Computed values

Formula & Symmetry & Functional & Result \\
\hline
Li2Ca2US6 & C2/m & r²SCAN & electron effective mass mn* (density of states) 29 m_0; conduction-band effective DOS at 300 K 3.9e+21 cm⁻³; gap to the next-higher conduction band 0.32 eV; mh 2.1 m_0; DOS effective mass m*_DOS (holes) 2.8 m_0; effective density of states at the valence band edge at 300 K 1.2e+20 cm⁻³ \\
Ba4TlSbO8 & Cmmm & r²SCAN & electron effective mass mn* (density of states) 0.47 m_0; conduction-band effective DOS at 300 K 8.2e+18 cm⁻³; gap to the next-higher conduction band 1.83 eV; mh 1.7 m_0; DOS effective mass m*_DOS (holes) 2.9 m_0; effective density of states at the valence band edge at 300 K 1.3e+20 cm⁻³ \\
C16H14Br2CuN2O4 & C2/c & r²SCAN+rVV10 & electron effective mass mn* (density of states) 12 m_0; conduction-band effective DOS at 300 K 1.1e+21 cm⁻³; CB1–CB2 separation within the CBM spin channel 0.00 eV; energy separation to the opposite-spin conduction band minimum 0.87 eV; mh 3.2 m_0; DOS effective mass m*_DOS (holes) 3.5 m_0 \\
NbO5As & Pna21 & r²SCAN & electron effective mass mn* (density of states) 5.4 m_0; conduction-band effective DOS at 300 K 3.2e+20 cm⁻³; gap to the next-higher conduction band 0.00 eV; mh 8.2 m_0; DOS effective mass m*_DOS (holes) 9.8 m_0; effective density of states at the valence band edge at 300 K 7.7e+20 cm⁻³ \\
VLiHP2O7 & P-1 & r²SCAN+U & electron effective mass mn* (density of states) 0.56 m_0; conduction-band effective DOS at 300 K 1e+19 cm⁻³; CB1–CB2 separation within the CBM spin channel 0.64 eV; DOS effective mass m*_DOS (holes) 35 m_0; effective density of states at the valence band edge at 300 K 5.1e+21 cm⁻³; ΔE to next VB (same spin) 0.01 eV \\
Hf3Cd3AgF20 & P63/m & r²SCAN & electron effective mass mn* (density of states) 4.5 m_0; conduction-band effective DOS at 300 K 2.4e+20 cm⁻³; CB1–CB2 separation within the CBM spin channel 4.50 eV; mh 0.62 m_0; DOS effective mass m*_DOS (holes) 4.1 m_0; effective density of states at the valence band edge at 300 K 2.1e+20 cm⁻³ \\
Rb2CuPuBr6 & C2/m & r²SCAN+rVV10 & electron effective mass mn* (density of states) 14 m_0; conduction-band effective DOS at 300 K 1.3e+21 cm⁻³; CB1–CB2 separation within the CBM spin channel 0.00 eV; mh 19 m_0; DOS effective mass m*_DOS (holes) 9.9 m_0; effective density of states at the valence band edge at 300 K 7.8e+20 cm⁻³ \\
Mo2TmSbO9 & C2/c & r²SCAN & electron effective mass mn* (density of states) 3.4 m_0; conduction-band effective DOS at 300 K 1.6e+20 cm⁻³; gap to the next-higher conduction band 0.04 eV; mh 14 m_0; DOS effective mass m*_DOS (holes) 9.4 m_0; effective density of states at the valence band edge at 300 K 7.2e+20 cm⁻³ \\
Nb2Ti2EuNa3O12 & P1 & r²SCAN & electron effective mass mn* (density of states) 7.0 m_0; conduction-band effective DOS at 300 K 4.7e+20 cm⁻³; CB1–CB2 separation within the CBM spin channel 2.10 eV; energy separation to the opposite-spin conduction band minimum 2.16 eV; mh 10 m_0; DOS effective mass m*_DOS (holes) 7.0 m_0 \\
OsRbH2Cl8 & P-1 & r²SCAN+rVV10 & electron effective mass mn* (density of states) 14 m_0; conduction-band effective DOS at 300 K 1.3e+21 cm⁻³; CB1–CB2 separation within the CBM spin channel 0.05 eV; mh 8.4 m_0; DOS effective mass m*_DOS (holes) 9.3 m_0; effective density of states at the valence band edge at 300 K 7.1e+20 cm⁻³ \\
YLiOSe & P4/nmm & r²SCAN & electron effective mass mn* (density of states) 2.8 m_0; conduction-band effective DOS at 300 K 1.2e+20 cm⁻³; gap to the next-higher conduction band 0.00 eV; mh 0.71 m_0; DOS effective mass m*_DOS (holes) 3.6 m_0; effective density of states at the valence band edge at 300 K 1.7e+20 cm⁻³ \\
ordered Ba2.25Ca0.75MoN4 & P21 & r²SCAN & electron effective mass mn* (density of states) 1.1 m_0; conduction-band effective DOS at 300 K 2.9e+19 cm⁻³; gap to the next-higher conduction band 0.16 eV; mh 9.7 m_0; DOS effective mass m*_DOS (holes) 7.0 m_0; effective density of states at the valence band edge at 300 K 4.6e+20 cm⁻³ \\
Sr4GeTe5 & I4 & r²SCAN+rVV10 & electron effective mass mn* (density of states) 0.90 m_0; conduction-band effective DOS at 300 K 2.1e+19 cm⁻³; gap to the next-higher conduction band 0.44 eV; mh 0.97 m_0; DOS effective mass m*_DOS (holes) 2.1 m_0; effective density of states at the valence band edge at 300 K 7.8e+19 cm⁻³ \\
Cs2PaTeI5 & I4mm & r²SCAN+rVV10 & electron effective mass mn* (density of states) 26 m_0; conduction-band effective DOS at 300 K 3.4e+21 cm⁻³; gap to the next-higher conduction band 0.10 eV; mh 1.3 m_0; DOS effective mass m*_DOS (holes) 2.6 m_0; effective density of states at the valence band edge at 300 K 1.1e+20 cm⁻³ \\
Ba2Sr2CaTi5O15 & Pm & r²SCAN & electron effective mass mn* (density of states) 1.3 m_0; conduction-band effective DOS at 300 K 3.9e+19 cm⁻³; gap to the next-higher conduction band 0.27 eV; mh 1.6 m_0; DOS effective mass m*_DOS (holes) 2.7 m_0; effective density of states at the valence band edge at 300 K 1.1e+20 cm⁻³ \\
Mo2InCuO8 & C2/c & r²SCAN & electron effective mass mn* (density of states) 3.6 m_0; conduction-band effective DOS at 300 K 1.7e+20 cm⁻³; gap to the next-higher conduction band 0.28 eV; mh 2.9 m_0; DOS effective mass m*_DOS (holes) 5.4 m_0; effective density of states at the valence band edge at 300 K 3.2e+20 cm⁻³ \\
PbNa4Si2Se6 & C2 & r²SCAN+rVV10 & electron effective mass mn* (density of states) 1.3 m_0; conduction-band effective DOS at 300 K 3.7e+19 cm⁻³; gap to the next-higher conduction band 0.44 eV; mh 1.2 m_0; DOS effective mass m*_DOS (holes) 2.6 m_0; effective density of states at the valence band edge at 300 K 1.1e+20 cm⁻³ \\
strontium selenate (SrSeO4) & I41/amd & r²SCAN & electron effective mass mn* (density of states) 0.53 m_0; conduction-band effective DOS at 300 K 9.8e+18 cm⁻³; gap to the next-higher conduction band 1.50 eV; mh 4.6 m_0; DOS effective mass m*_DOS (holes) 7.7 m_0; effective density of states at the valence band edge at 300 K 5.3e+20 cm⁻³ \\
AlInBeS4 & I-4 & r²SCAN & electron effective mass mn* (density of states) 0.31 m_0; conduction-band effective DOS at 300 K 4.3e+18 cm⁻³; gap to the next-higher conduction band 0.76 eV; mh 3.0 m_0; DOS effective mass m*_DOS (holes) 9.2 m_0; effective density of states at the valence band edge at 300 K 7e+20 cm⁻³ \\
ScCo2KF8 & C2/m & r²SCAN+U & electron effective mass mn* (density of states) 34 m_0; conduction-band effective DOS at 300 K 4.9e+21 cm⁻³; CB1–CB2 separation within the CBM spin channel 0.15 eV; mh 39 m_0; DOS effective mass m*_DOS (holes) 24 m_0; effective density of states at the valence band edge at 300 K 2.9e+21 cm⁻³ \\
AmCs2Cl4 & I4/mmm & r²SCAN+rVV10 & electron effective mass mn* (density of states) 0.78 m_0; conduction-band effective DOS at 300 K 1.7e+19 cm⁻³; CB1–CB2 separation within the CBM spin channel 0.03 eV; energy separation to the opposite-spin conduction band minimum 0.17 eV; mh 2.9 m_0; DOS effective mass m*_DOS (holes) 4.0 m_0 \\
ordered Cd0.5Zn0.5Se & P3m1 & r²SCAN+rVV10 & electron effective mass mn* (density of states) 0.11 m_0; conduction-band effective DOS at 300 K 9.6e+17 cm⁻³; gap to the next-higher conduction band 1.47 eV; mh 0.99 m_0; DOS effective mass m*_DOS (holes) 1.6 m_0; effective density of states at the valence band edge at 300 K 5.2e+19 cm⁻³ \\
AlTl2NaBr6 & P-3m1 & r²SCAN+rVV10 & electron effective mass mn* (density of states) 0.68 m_0; conduction-band effective DOS at 300 K 1.4e+19 cm⁻³; gap to the next-higher conduction band 0.97 eV; mh 1.9 m_0; DOS effective mass m*_DOS (holes) 2.1 m_0; effective density of states at the valence band edge at 300 K 7.4e+19 cm⁻³ \\
C20H30N8O8 & P-1 & r²SCAN+rVV10 & electron effective mass mn* (density of states) 13 m_0; conduction-band effective DOS at 300 K 1.1e+21 cm⁻³; gap to the next-higher conduction band 0.00 eV; mh 2.8 m_0; DOS effective mass m*_DOS (holes) 4.2 m_0; effective density of states at the valence band edge at 300 K 2.2e+20 cm⁻³ \\
C2H5Cd2N5O8S2 & P-1 & r²SCAN+rVV10 & electron effective mass mn* (density of states) 0.66 m_0; conduction-band effective DOS at 300 K 1.3e+19 cm⁻³; gap to the next-higher conduction band 1.39 eV; mh 4.2 m_0; DOS effective mass m*_DOS (holes) 5.6 m_0; effective density of states at the valence band edge at 300 K 3.3e+20 cm⁻³ \\
InMgYCl6 & P-31c & r²SCAN+rVV10 & electron effective mass mn* (density of states) 7.2 m_0; conduction-band effective DOS at 300 K 4.9e+20 cm⁻³; gap to the next-higher conduction band 0.00 eV; mh 1.0 m_0; DOS effective mass m*_DOS (holes) 1.0 m_0; effective density of states at the valence band edge at 300 K 2.6e+19 cm⁻³ \\
Na2PbPuCl8 & P2/m & r²SCAN+rVV10 & electron effective mass mn* (density of states) 11 m_0; conduction-band effective DOS at 300 K 9.7e+20 cm⁻³; CB1–CB2 separation within the CBM spin channel 0.22 eV; energy separation to the opposite-spin conduction band minimum 1.06 eV; mh 1.0 m_0; DOS effective mass m*_DOS (holes) 3.5 m_0 \\
Cu2MgP2O8 & C2 & r²SCAN & electron effective mass mn* (density of states) 21 m_0; conduction-band effective DOS at 300 K 2.4e+21 cm⁻³; CB1–CB2 separation within the CBM spin channel 0.31 eV; mh 5.1 m_0; DOS effective mass m*_DOS (holes) 5.0 m_0; effective density of states at the valence band edge at 300 K 2.8e+20 cm⁻³ \\
OsFr3H7 & Fmm2 & r²SCAN & electron effective mass mn* (density of states) 0.45 m_0; conduction-band effective DOS at 300 K 7.7e+18 cm⁻³; gap to the next-higher conduction band 0.36 eV; mh 9.6 m_0; DOS effective mass m*_DOS (holes) 12 m_0; effective density of states at the valence band edge at 300 K 1.1e+21 cm⁻³ \\
V3YBa2O11 & P21/c & r²SCAN & electron effective mass mn* (density of states) 9.1 m_0; conduction-band effective DOS at 300 K 6.8e+20 cm⁻³; gap to the next-higher conduction band 0.00 eV; mh 8.5 m_0; DOS effective mass m*_DOS (holes) 9.6 m_0; effective density of states at the valence band edge at 300 K 7.4e+20 cm⁻³ \\
TaFeMg2O6 & P21/m & r²SCAN+U & electron effective mass mn* (density of states) 9.7 m_0; conduction-band effective DOS at 300 K 7.6e+20 cm⁻³; CB1–CB2 separation within the CBM spin channel 0.00 eV; mh 4.5 m_0; DOS effective mass m*_DOS (holes) 6.4 m_0; effective density of states at the valence band edge at 300 K 4.1e+20 cm⁻³ \\
K2Cr3Cl2F6 & P21/c & r²SCAN+U & electron effective mass mn* (density of states) 7.3 m_0; conduction-band effective DOS at 300 K 5e+20 cm⁻³; CB1–CB2 separation within the CBM spin channel 0.00 eV; DOS effective mass m*_DOS (holes) 19 m_0; effective density of states at the valence band edge at 300 K 2.2e+21 cm⁻³; ΔE to next VB (same spin) 0.00 eV \\